DFT results

According to DFT (PBEsol), tetragonal Sc2NbGaC (P4/mmm) has a bulk modulus of 135 GPa.